Calculated properties

| crystal | symmetry | method | near-Fermi-level density of states (DOS, window half-width ≈ 0.4 eV) [states/eV per atom] | spin polarization near the Fermi level [%] | largest local magnetic moment (spin contribution) [Bohr magnetons] |
|---|---|---|---|---|---|
| MgLaMn₂Al | F222 | AM05 | 1.015 | 10.40 | 0.977 |